The etch step (*C)3Si• + ClF3(g) → (*C)3SiF + ClF2(g) (the dangling bond taking F from ClF3) on H-terminated 4H-SiC(0001) (one H per surface Si atom) (0.98 nm² cell) was studied in HSE06-D3(BJ)//r2SCAN+rVV10 (remark: a structure isn't fully relaxed; on the hexagonally stacked one of this polytype's two terraces), where its calculated HOMO–LUMO gap of the thin slab after the step (including surface states, any gaseous product removed) equals 3.42 eV, its highest occupied energy level of the slab relative to vacuum after the reaction step and removal of any gaseous product equals -6.71 eV and its E_LUMO of the reacted slab (E_vac = 0, any gas product removed) equals -3.29 eV. An O atom (bonded to 1 In and 2 Zn; 3.54 Å from the defect) at an O vacancy with one H 3.0 Å away (charge -1; as H on metal; the missing O was bonded to 2 In and 1 Zn; the metals nearest to the vacant site are In at 1.4 Å, In at 2.4 Å, Zn at 2.6 Å, Ga at 3.1 Å and In at 3.7 Å) in InGaZnO4 in a low-density amorphous state at 4.75 g/cm³ was studied in LAK on r2SCAN geometries (remark: such values missed their lab check; a learned potential made the glass; metals trap two of the electrons, and in HSE06 such forms are almost never as stable as charge +1), where its oxygen-17 quadrupolar coupling C_Q equals -4.24 MHz. Within r²SCAN, an O atom (bonded to 2 In, 1 Ga and 1 Zn; 2.70 Å from the defect) at an O vacancy holding one H (charge +1; as H on metal; the missing O was bonded to 2 In and 1 Ga; nearest metals Ga at 1.9 Å, In at 2.3 Å, In at 2.3 Å, Zn at 3.0 Å and In at 3.7 Å) in amorphous In-Ga-Zn oxide (In:Ga:Zn = 1:2:1) (remark: not checked against measurements; a learned potential made the glass; without the cell's charged background, about 0.2 eV higher per unit of positive charge; with the core hole its sign may differ) is found to have a ΔEB(O 1s, initial state) with respect to the pristine-film O average of -0.24 eV and an O 1s binding energy shift in the initial-state approximation, relative to the same atom without the defect of 0.21 eV. N2H4 on EtCp-precovered Rh(211) (1.7 EtCp/nm²) (1.78 nm² cell) was studied in rev-vdW-DF2, where its shortest N–Rh bond length between adsorbate and surface equals 2.16 Å, its longest intra-adsorbate N-H bond length equals 1.04 Å and its d(N–N) in the adsorbate equals 1.46 Å. Within optB88-vdW//rev-vdW-DF2, the splitting of Al(CH3)3* into Al(CH3)2* and CH3* on the aluminum-terminated (110) face of Al3Ti already carrying 15.0 adsorbed fluorine atoms per square nanometer (1.4 nm² cell) (remark: this method puts whole depositions too far uphill; the surface itself rearranges; the layer rearranges into a lower form than its reference; the layer has a lower arrangement that the search missed; may include a further rebuilding of the surface) is found to have a reaction energy for separately adsorbed reactants and products of -1.68 eV. Within r2SCAN on r2SCAN+rVV10 geometries, a C atom (in C6O5W; bonded to O and W; C-O 1.15 Å, C-W 2.00 Å; one of 2 alike) of reacted W(CO)6 (split into C6O5W (on Si and Ti) and O (on Si and Ti)) on pristine C54 TiSi2(001) (coverage 0.64 per nm²) (remark: the thin slab distorts; the surface is metastable, as it has a lower form; other products may be lower; a charge-transfer final state, so the main line may lie higher) is found to have a q_Bader(C) with the core hole (hole charge included) of 0.15 e and a Bader electrons gained by the adsorbate upon core-hole creation (overestimates the charge transfer) of 0.81. a shorted capacitor of polar (Pca21) ZrO2 (001) between W(110) electrodes (8 cation planes thick, bcc W strained to fit the film, abrupt single-domain model, polarization counted from cubic fluorite, with 1/2 O removed and 1/2 N added for each outermost cation at its top interface, polarized toward the top interface) was studied in r2SCAN+rVV10 (remark: the same calculation in HSE06 missed its lab check), where its electron Schottky barrier height with polarization pointing away from the interface equals 1.54 eV, its φBn at the interface where P points from the film into the electrode equals 1.34 eV, its hole Schottky barrier height with polarization pointing away from the interface equals 2.88 eV and its p-type SBH (polarization into the interface) equals 3.08 eV. the aqueous oxidation of the Si-B bond of SiF3-BH3⁻ (a cluster model of boron-doped silicon) by peracetic acid (3 further explicit waters, etchant at 1 mol/L, multistep oxidation) was studied in r2SCAN-D4/SMD//B3LYP-D4 (remark: this method missed its lab check), where its maximum Gibbs energy rise from the reactants or any minimum to a later transition state at 25 °C equals 79.2 kJ mol⁻¹ and its log10 k (Eyring, per bond, k in s⁻¹, 25 °C, 1 M etchant) equals -1.1. An N atom (bonded to 6 Ti at 2.11 to 2.27 Å; bonded to the added Ti; in the electrode's outer plane) at Ti on Al's site (2.2 Å into the amorphous Al2O3 from the electrode's outer plane) in a stack of amorphous Al2O3 between TiN(001) electrodes with 5.2 more O per nm² was studied in r2SCAN ΔSCF (remark: atoms' shifts narrowly missed their lab check; one small model of the interface; the stack has a lower, rebuilt form), where its change in the same atom's N 1s binding energy on introducing the defect equals 0.26 eV. Within G₀W₀@r2SCAN + r2SCAN relaxation energies, Ta_Sc in cubic scandium oxide (space group Ia-3) (on the 24d site with 6 O neighbours at a mean 2.12 Å) (remark: spin-orbit coupling matters here, and is left out; less sure for a partly filled d or f shell; a charge may not be stable; the host's gap may be too narrow; not converged with the cell's size; not checked against measurements) is found to have a (+/2+) defect level above the top of the valence band of 5.07 eV and a (0/+) defect level above the top of the valence band of 4.92 eV. Within HSE, N_O in ferroelectric orthorhombic hafnium oxide (on the O site with 4 Hf neighbours at a mean 2.18 Å, net spin 1 μB at charge 0 and 0 μB at charge -1, in a metastable form at charge 0) (remark: such values missed their lab check) is found to have a PL FWHM (0 K, electron capture, initial charge 0) of 0.53 eV. Within r²SCAN, an H atom (of a hydroxyl; nearest O at 0.971 and 1.92 Å; its O has Zn at 1.97 Å (which has 4 O), Zn at 1.98 Å (4 O), Zn at 2.46 Å (5 O)) at interstitial H (charge +1; as a hydroxyl; nearest metals Zn at 2.3 Å, Zn at 2.3 Å, Zn at 2.5 Å, Zn at 2.6 Å and Zn at 2.6 Å) in amorphous Ga-Zn-O with Ga:Zn = 1:5 (remark: such values missed their lab check, which had only other elements; a learned potential made the glass) is found to have a ²H quadrupole coupling C_Q (eQV_zz/h) of 0.275 MHz and an asymmetry parameter η of the electric field gradient tensor of 0.06. Within r2SCAN+rVV10, a dangling bond of Ge3≡Ge• type near the Ge(110)/GeO2 interface (0.8 Å into the Ge from interface 2, total charge 0, reaction: Ge• + H2 → Ge-H + H) (remark: one path at one site in one model; not checked against measurements) is found to have a reaction energy referenced to isolated reactants, with the products fully separated of 1.59 eV. An O atom (bonded to 2 In, 1 Ga and 1 Zn at 1.97 to 2.20 Å) in amorphous indium gallium zinc oxide with an atomic ratio of In:Ga:Zn = 4:1:1 (defect-free, quenched sample 5) was studied in r2SCAN with semicore states (remark: such values missed their lab check; a learned potential made the glass), where its oxygen-17 quadrupolar coupling C_Q equals 2.69 MHz. Within r2SCAN ΔSCF on HSE06 geometries, a Hf atom (bonded to 5 O at 1.95 to 2.12 Å; 2.1 Å from the defect's centre; 1.7 Å into the monoclinic HfO2 from the interface) at an O vacancy (charge +2; 0.8 Å into the monoclinic HfO2 from the interface) in a stack of m-HfO2(001) on a-SiO2 (remark: atoms' shifts narrowly missed their lab check; one small model of the interface; the frozen core made Hf's shifts 21% too large in test molecules; not converged with the cell's size) is found to have a Hf 4f core-level shift relative to the mean binding energy inside the defect-free monoclinic HfO2 of 1.13 eV. A primary B recoil in boron nitride (BN) (space group F-43m) (bonded to 4 N, 184-atom cell at 0 K, kicked along [-1 1 0.2], 43° from pointing at a bonded neighbour, on a line that passes 0.3 Å from the B atom 2.5 Å ahead, one trajectory after a recoil of 117 eV) was studied in r2SCAN molecular dynamics, where its potential energy increase ΔU with respect to the ideal lattice after 1.98 fs equals 10.00 eV, its potential energy increase ΔU with respect to the ideal lattice after 2.99 fs equals 16.22 eV, its potential energy increase ΔU with respect to the ideal lattice after 4.59 fs equals 40.90 eV, its potential energy increase ΔU with respect to the ideal lattice after 6.85 fs equals 29.17 eV, its potential energy increase ΔU with respect to the ideal lattice after 10.2 fs equals 29.20 eV and its potential energy increase ΔU with respect to the ideal lattice after 15.04 fs equals 49.48 eV. Within r2SCAN on HSE06 geometries, a nearest-neighbor N_Si–Se_Si pair in c-silicon (charge 0, spin 1/2, about C3v symmetry, nucleus: Si with 3 Si at 2.33 to 2.35 Å and 1 Se at 2.42 Å, with the most spin, mean of 3 alike) (remark: the cell is far too small for this state; sensitive to the k-mesh) is found to have an integrated spin magnetization in the atom's Voronoi volume of 0.062 electrons. Within ωB97X-D3(BJ), gaseous Rh(CH3O)2F4 is found to have an electric dipole moment of 3.22 D. An O vacancy with added 2 H (charge +2; 1.3 Å into the amorphous SiO2 from the interface at the Si face (0001) of 4H-SiC; nearest its centre are Si at 1.4 Å, H at 1.6 Å and O at 1.7 Å) in a stack of SiO2/4H-SiC structure (polar faces) after nitridation was studied in PBEsol on HSE06 geometries (remark: atoms' shifts narrowly missed their lab check; one small model of the interface), where its change in initial-state C 1s binding energy caused by the defect at one atom 3.1 Å from its centre equals 0.88 eV, its change in initial-state C 1s binding energy caused by the defect at one atom 3.2 Å from its centre equals 0.77 eV, its change in initial-state N 1s binding energy caused by the defect at one atom 3.4 Å from its centre equals 0.76 eV, its change in initial-state Si 2p binding energy caused by the defect at one atom 3.4 Å from its centre equals 0.40 eV, its change in initial-state O 1s binding energy caused by the defect at one atom 3.7 Å from its centre equals 0.61 eV and its change in initial-state C 1s binding energy caused by the defect at one atom 4.1 Å from its centre equals 2.02 eV. Cleavage through a sheet of Ge on Si sites in the (111) plane of CoSi2 (space group Fm-3m) (fluorite-type structure, 2.05 Ge per nm² or 1 per 4 primitive cells of the plane, neutral cell, cut between atomic planes 1.53 Å apart, with Si outermost on both sides) was studied in r2SCAN+rVV10 on r2SCAN geometries (remark: not checked against measurements), where its segregation energy per Ge atom from the bulk to the relaxed fracture surface (negative for an embrittler) equals -0.67 eV, its relaxed (W_sep − W_sep,pure)/W_sep,pure equals -5.7 % and its relaxed work of separation W_sep (both surfaces combined) equals 3.62 J/m2. A nearest-neighbor Sc_Al–Ti_Al pair in wurtzite aluminum nitride (in its lowest form at each charge) was studied in r²SCAN (remark: not checked against measurements), where its min eig(Pij), elastic dipole tensor, q = +1, EF − E_VBM = 0 (positive for expansion) equals 12.0 eV, its P2 (principal elastic dipole components ordered P1 ≤ P2 ≤ P3, positive = expansive), q = +1, EF = E_VBM equals 12.7 eV and its maximum principal elastic dipole, charge +1, EF − E_VBM = 0 (positive for expansion) equals 14.0 eV. The band of the umbrella of CH3 bonded to C (mixed with the wag of CH2 bonded to C and O; 2 modes per cell) at the reacting site after the step O-H* + SiMe3(OEt) → O-SiMe2(OEt)* + CH4 on Q³ α-cristobalite SiO2(101) surface (4.9 SiOH nm⁻²) (1.6 nm² cell) was studied in r2SCAN+rVV10 (remark: such values missed their lab check in r2SCAN+rVV10; the product may have lower forms), where its intensity-weighted band centre (harmonic) equals 1405 1/cm and its harmonic wavenumber with deuterium substituted for hydrogen equals 1178 1/cm. An O atom (bonded to 3 Ga; 2.87 Å from the defect) at an O vacancy (charge +2; the missing O was bonded to 2 Ga and 1 Zn; nearest metals Ga at 2.0 Å, Ga at 2.1 Å, Zn at 2.5 Å, Ga at 3.6 Å and Zn at 3.7 Å) in amorphous Ga-Zn-O with Ga:Zn = 5:1 was studied in r²SCAN (remark: not checked against measurements; a learned potential made the glass; without the cell's charged background, about 0.2 eV higher per unit of positive charge; with the core hole its sign may differ), where its ΔEB(O 1s, initial state) with respect to the pristine-film O average equals 0.39 eV and its O 1s binding energy shift in the initial-state approximation, relative to the same atom without the defect equals 0.41 eV. P on Ta's site in amorphous Ni50Ta50 (mean over sites) was studied in RPBE on r2SCAN geometries (remark: the same calculation in r2SCAN missed its lab check; a learned potential made the glass; only 1 site gave a value; sites were chosen for an easy hop of the host's atom), where its vacancy-assisted diffusion activation energy measured from the Ta self-diffusion value (difference of migration barriers, less the binding to the vacancy) equals 0.60 eV. a wurtzite-phase Al0.86Sc0.14N (0001) layer between two grounded V-terminated VN (111) contacts (8 cation planes thick, ordered alloy with zigzag chains of the rarer cation, rock-salt VN strained to fit the film, abrupt single-domain model) was studied in RPBE on r2SCAN+rVV10 geometries (remark: the same calculation in HSE06 missed its lab check), where its electron Schottky barrier height with polarization pointing away from the interface equals 1.01 eV, its φBn at the interface where P points from the film into the electrode equals 1.89 eV, its hole Schottky barrier height with polarization pointing away from the interface equals 2.55 eV and its p-type SBH (polarization into the interface) equals 1.67 eV. the third transition state in the aqueous cleavage of the Si-N bond of Si(OH)2F-NHSiH3 (a cluster model of silicon nitride) by F⁻ with NH4⁺ (3 further explicit waters, etchant at 1 mol/L, its parts already together, associative path; at this point: Si-N breaks and H transfer) was studied in B3LYP-D4/C-PCM, where its Si-N bond distance (bond to the leaving group) equals 2.663 Å and its magnitude of the imaginary vibrational frequency equals 69 1/cm. Within a mean-field microkinetic model on rev-vdW-DF2 (worse than guessing on published processes), thermal ALD of Ir on Ir(100) from Ir(CH2CHCH2)(CO)3, then O2 (doses: 10 Pa for 2 s then 100 Pa for 10 s, with 5 s purges) (remark: this model missed its lab check; the precursor already loosens a ligand as it lands; the model has no sink for the precursor's carbon, so any that stays limits growth; the precursor may go on decomposing, so the real window may end far lower; the film may be impure; by-products leave only because the model's crowding weakens their binding) is found to have an ALD window lower temperature limit, 50–400 °C scan of 150 °C. Within LAK on r2SCAN geometries, an O atom (bonded to 3 In and 1 Ga at 1.84 to 2.65 Å) in amorphous In-Ga-O with In:Ga = 2:1 (defect-free, quenched sample 5) (remark: such values missed their lab check; a learned potential made the glass) is found to have an oxygen-17 quadrupolar coupling C_Q of -3.25 MHz. Bismuth diffusion by exchange with a vacancy in molybdenum (Mo) (space group Im-3m) (on Mo's site, paired with a vacancy of Mo) was studied in optB86b-vdW on r2SCAN geometries (remark: the same calculation in r2SCAN missed its lab check on differences between solutes), where its activation energy for diffusion including vacancy formation, thermal equilibrium vacancies equals 3.75 eV and its activation energy of diffusion at a fixed vacancy concentration equals 0.85 eV. the reactant complex (RC) of the protolysis W(NH2)Br4(g) + NH3(g) → W(NH2)2Br3(g) + HBr(g) (doublet) was studied in r2SCAN-D4//ωB97X-D3(BJ) (remark: not checked against measurements; strong spin-orbit coupling is left out), where its relative enthalpy ΔH at 298 K (isolated reactants taken as zero) equals -97.2 kJ mol⁻¹. A nearest-neighbor F_S–N_S pair in 2H-molybdenum disulfide (space group P63/mmc) (2H polytype, at the measured lattice, charge 0, C3v symmetry, local vibrational mode: the 2nd highest of 3, 2-fold degenerate) was studied in r²SCAN, where its KE(defect N)/KE(mode) equals 0.92, its largest single-atom fractional contribution to the mode kinetic energy among the 3 Mo neighbors 1.97 Å away from the N of the defect equals 0.02, its fraction of the mode's kinetic energy on a Mo atom 1.97 Å from the defect's N atom (2nd largest fraction among 3 such atoms) equals 0.02 and its kinetic energy fraction of the mode localised on the 3rd largest contributor of the 3 Mo neighbours at 1.97 Å from the defect N equals 0.02. An O atom (bonded to 1 In, 2 Ga and 1 Zn at 1.87 to 2.33 Å) in amorphous indium gallium zinc oxide with an atomic ratio of In:Ga:Zn = 1:4:1 (defect-free, quenched sample 8) was studied in r2SCAN with semicore states (remark: such values missed their lab check; a learned potential made the glass; the sign means little, as η is near 1), where its oxygen-17 quadrupolar coupling C_Q equals -3.49 MHz.